| compound | symmetry | system | theory | remark | result |
|---|---|---|---|---|---|
| NH2/NH-terminated β-Si3N4(0001) with 6.0 NH2 nm⁻² and 6.0 NH nm⁻² | - | N atom (in BCl2H5HfN3; bonded to 2 H and Hf) of the adsorbed product of the step Hf-N-H* + BCl3 → Hf-N-BCl2* + HCl (earlier: HfCl4 binds at N-H and loses Cl as HCl, then NH3 replaces the grafted group's Cl with NH2, releasing HCl (three times)), adsorbed at an areal density of 0.67/nm² | r2SCAN ΔSCF on r2SCAN+rVV10 geometries | not checked against measurements; the product may have lower forms | core-level N 1s binding-energy shift (relative to N bonded to 3 H in gaseous NH3) -4.70 eV; initial-state part of the N 1s shift (relative to N bonded to 3 H in gaseous NH3) -2.06 eV; final-state (screening) part of the N 1s shift (relative to N bonded to 3 H in gaseous NH3) -2.64 eV |
| hydroxylated α-cristobalite SiO2(101) (single silanols, 4.9 OH/nm²) | - | N atom (in C16H41HfN4; bonded to 2 C and Hf; N-C 1.45 to 1.46 Å, N-Hf 2.03 Å; one of 2 alike) of reacted Hf(NEt2)4 (turned into C16H41HfN4 (with H from the slab, on O)), adsorbed at an areal density of 0.61/nm² | HSE06 ΔSCF on r2SCAN+rVV10 geometries | not checked against measurements; other products may be lower | core-level N 1s binding-energy shift (relative to N bonded to 2 C and Hf in gaseous Hf(NEt2)4) -0.16 eV |
| diamond cubic Si | Fd-3m | N on Si's site next to interstitial Ni, charge +1, atom: N with 3 Si at 1.88 to 1.93 Å and 1 Ni at 1.93 Å, part of the defect | r2SCAN ΔSCF | such values missed their lab check; one k-point can split like atoms by about 0.3 eV; less sure, as charge may have moved towards the hole | core-level N 1s binding-energy shift (relative to N on Si's site at charge -1) 1.46 eV; final-state (screening) part of the N 1s shift (relative to N on Si's site at charge -1) -0.27 eV |
| SiO2 over Si3N4 | - | N atom (bonded to 3 Si at 1.71 to 1.78 Å; 3.4 Å from the defect's centre; 3.7 Å into the amorphous Si3N4 from the interface) at an N vacancy (charge -3; 5.8 Å into the amorphous Si3N4 from the interface) in a stack | r2SCAN ΔSCF on HSE06 geometries | atoms' shifts narrowly missed their lab check; one small model of the interface; atoms move off their sites; not converged with the cell's size | core-level N 1s binding-energy shift (relative to the mean line inside the amorphous Si3N4 without the defect) -1.67 eV |
| aluminum nitride | - | tantalum at the aluminum position, charge +2, atom: N with 1 Ta at 1.94 Å and 3 Al at 1.94 to 1.96 Å, 1.9 Å from the defect | r2SCAN ΔSCF | such values missed their lab check | core-level N 1s binding-energy shift (relative to the perfect crystal) 1.74 eV; initial-state part of the N 1s shift (relative to the perfect crystal) 2.05 eV; final-state (screening) part of the N 1s shift (relative to the perfect crystal) -0.31 eV |
| bare, unpassivated (110) RuAl | - | N atom (bonded to 2 C and Si, and to Ru of the surface; one of 2 alike) of intact adsorbed SiMe2(NMe2)2, adsorbed at an areal density of 1.00/nm² | RPBE ΔSCF on r2SCAN+rVV10 geometries | not checked against measurements; the hole is probably overscreened in this small cell | core-level N 1s binding-energy shift (relative to N bonded to 2 C and Si in gaseous SiMe2(NMe2)2, after adding the adsorbate-free surface's work function) 0.63 eV |
| Mo(110), with half a layer of O in threefold hollows (2×1) | - | N atom (bonded to 3 H, and to Mo of the surface) of intact adsorbed NH3, coverage 0.89 per nm² | PBEsol ΔSCF on r2SCAN+rVV10 geometries | not checked against measurements | core-level N 1s binding-energy shift (relative to N bonded to 3 H in gaseous NH3, after adding the adsorbate-free surface's work function) -0.15 eV |
| uncovered (0001) face of ruthenium | - | N atom (bonded to 2 C, and to Ru of the surface) of intact adsorbed pyridine, adsorbed at an areal density of 0.99/nm² | RPBE ΔSCF on r2SCAN+rVV10 geometries | not checked against measurements | core-level N 1s binding-energy shift (relative to N bonded to 2 C in gaseous pyridine, after adding the adsorbate-free surface's work function) -1.50 eV |
| a-HfO2 functionalized with OH at 6.7 groups/nm² | - | N atom (in C8H25N4Zr; bonded to 2 C and Zr, and to Hf of the surface) of reacted Zr(NMe2)4 (turned into C8H25N4Zr (with H from the slab, on Hf and O)), adsorbed at an areal density of 0.84/nm² | r2SCAN ΔSCF on r2SCAN+rVV10 geometries | not checked against measurements; one small patch, and a learned potential made the glass; other products may be lower | core-level N 1s binding-energy shift (relative to N bonded to 2 C and Zr in gaseous Zr(NMe2)4) -0.41 eV; initial-state part of the N 1s shift (relative to N bonded to 2 C and Zr in gaseous Zr(NMe2)4) 0.60 eV; final-state (screening) part of the N 1s shift (relative to N bonded to 2 C and Zr in gaseous Zr(NMe2)4) -1.01 eV |
| bare NiAl(110) | - | N atom (bonded to O and Co, and to Ni and Al of the surface) of intact adsorbed Co(CO)3(NO), coverage 1.08 per nm² | PBEsol ΔSCF on r2SCAN+rVV10 geometries | not checked against measurements | core-level N 1s binding-energy shift (relative to N bonded to O and Co in gaseous Co(CO)3(NO), after adding the adsorbate-free surface's work function) -5.26 eV |
| uncovered (111) face of rhodium | - | N atom (bonded to 2 C and Si, and to Rh of the surface) of intact adsorbed SiMe3(NMe2), adsorbed at an areal density of 1.01/nm² | PBEsol ΔSCF on r2SCAN+rVV10 geometries | not checked against measurements | core-level N 1s binding-energy shift (relative to N bonded to 2 C and Si in gaseous SiMe3(NMe2), after adding the adsorbate-free surface's work function) 0.71 eV |
| gallium nitride | - | gallium on the nitrogen site, charge +4, atom: N with 5 Ga at 1.97 to 2.13 Å, 2.1 Å from the defect | r2SCAN ΔSCF | such values missed their lab check | core-level N 1s binding-energy shift (relative to the perfect crystal) 2.04 eV; initial-state part of the N 1s shift (relative to the perfect crystal) 2.40 eV; final-state (screening) part of the N 1s shift (relative to the perfect crystal) -0.36 eV |
| (2×2) phase of fcc-site O on Ir(111) at 1/4 ML coverage | - | N atom (bonded to O of the surface) of reacted NF3 (split into NO (with O from the slab, with no bond to the surface) and 3 × F (on Ir)), adsorbed at an areal density of 0.98/nm² | PBEsol ΔSCF on r2SCAN+rVV10 geometries | not checked against measurements; other products may be lower | core-level N 1s binding-energy shift (relative to N bonded to 3 F in gaseous NF3, after adding the adsorbate-free surface's work function) -7.69 eV |
| Si3N4 on the polar faces of GaN | - | N atom (bonded to 4 Ga at 1.95 to 1.98 Å; 1.2 Å into the GaN from the interface at the Ga face (0001) of GaN) in a stack | r2SCAN ΔSCF on HSE06 geometries | atoms' shifts narrowly missed their lab check; one small model of the interface | core-level N 1s binding-energy shift (relative to the mean line inside the GaN) 0.00 eV |
| bare, unpassivated (100) TiN | - | N atom (in C2H6N; bonded to 2 C, and to Ti of the surface) of the adsorbed product of the step HfCp(NMe2)3 → Hf(C5H5)(NMe2)2* + NMe2*, adsorbed at an areal density of 0.86/nm² | PBEsol ΔSCF on r2SCAN+rVV10 geometries | not checked against measurements; the program warned about the relaxation's electronic state; the product may have lower forms; the hole is probably overscreened in this small cell | core-level N 1s binding-energy shift (relative to N bonded to 2 C and Hf in gaseous HfCp(NMe2)3, after adding the adsorbate-free surface's work function) -2.22 eV |
| pristine (010) facet of Pnma NiSi (smallest lattice constant b) | - | N atom (bonded to 3 H, and to Si of the surface) of intact adsorbed NH3, adsorbed at an areal density of 0.89/nm² | RPBE ΔSCF on r2SCAN+rVV10 geometries | not checked against measurements; the thin slab distorts; the surface is metastable, as it has a lower form | core-level N 1s binding-energy shift (relative to N bonded to 3 H in gaseous NH3, after adding the adsorbate-free surface's work function) 0.15 eV |
| bare W(110) | - | N atom (in C6H17N3Si; bonded to 2 C and Si) of reacted SiH(NMe2)3 (split into C6H18N3Si (on W) and H (on W)), coverage 0.88 per nm² | RPBE ΔSCF on r2SCAN+rVV10 geometries | not checked against measurements; other products may be lower; the hole is probably overscreened in this small cell | core-level N 1s binding-energy shift (relative to N bonded to 2 C and Si in gaseous SiH(NMe2)3, after adding the adsorbate-free surface's work function) -0.45 eV |
| (0001)-oriented α-Al2O3 with its surface hydroxylated to 15.3 bridging OH per nm² | - | N atom (in a molecule with no bond to the surface; bonded to 2 H and C; accepting an H bond from O) of intact adsorbed aniline, adsorbed at an areal density of 0.73/nm² | HSE06 ΔSCF on r2SCAN+rVV10 geometries | not checked against measurements | core-level N 1s binding-energy shift (relative to N bonded to 2 H and C in gaseous aniline) -0.51 eV |